{"formula": "Hf₂Te", "sg": "Pnma", "xc": "r²SCAN", "average volume per atom [A^3/atom]": 22.1}
{"formula": "N₄Si₂Ta", "sg": "R3m", "xc": "r²SCAN", "frequency of the highest optical mode at q = 0 neglecting LO–TO splitting [cm-1]": 1043, "lowest optical phonon frequency [cm-1]": 132, "rms vibrational wavenumber [cm-1]": 560}